DFT results

At the PBEsol level, a neutral vacancy on the Se sublattice (V_Se) in hexagonal ScSe [P6_3/mmc] (36-atom cell) shows a density of states within about 0.4 eV of the Fermi level of 0.724 states/eV per atom. According to r2SCAN, Co substituting for Ni (Co_Ni) in monoclinic SrNi4Cu8 [C2/m] (1 in 8) has a density of states within about 0.4 eV of the Fermi level of 0.564 states/eV per atom, a spin polarisation near the Fermi level of -9.75 %, a net spin moment of the cell of 1.982 μB and a largest spin moment on one atom of 1.676 μB. According to r2SCAN+rVV10, MgCoCrS4 [Imma] has a largest spin moment on one atom of 2.842 μB. According to PBEsol, monoclinic ordered Cd0.5Hg0.5Se [C2/c] has a hole mass (harmonic mean over directions) of 0.581 m_e.